| compound | space group | method | remark | electron effective mass m* [m0] |
|---|---|---|---|---|
| MoMgO₄ | C2/c, #15 | DFT-PBEsol | doubtful | 4.62 |
| ordered In₀.₅Ga₀.₅S₀.₇₅Se₀.₂₅ | P3m1, #156 | rVV10 | - | 0.11 |
| Cd3HgS3Te | P3m1 | HISS | - | 0.14 |
| InScSe₂O₆F₂ | Pm, #6 | OFR2 | doubtful | 0.97 |
| Li2TlGaTe4 | I-4 | DFT-HSE06 | doubtful | 0.48 |
| Fr₂S₃ | Cmc2₁, #36 | r2SCAN+D3(BJ)-ATM+SOC | - | 0.65 |
| Cu₂GeCl₆ | R3̄, #148 | TM | - | 0.46 |
| NaBiSn2O6 | Imm2 | DFT-PBEsol | - | 0.92 |
| La₃Cs₃TeS₅ | Cm, #8 | vdW-DF | doubtful | 0.84 |
| BiAgNa₂ | Cmcm, #63 | DFT-r2SCAN | - | 0.18 |
| Ag₂MgGeSe₄ | I4̄, #82 | DFT-PBEsol | - | 0.07 |
| ordered Al₀.₇₅Ga₀.₂₅Se₂ | P1, #1 | rVV10 | - | 0.26 |